Computed values

compound	system	method	remark	mean energy of formation per adsorbate from O2(g) at 0.9 per nm² [eV]
adsorbed layer of O atoms on Si-terminated NiSi2(111)	1.15 nm² surface supercell	optB88-vdW//rev-vdW-DF2	not checked against measurements	-2.61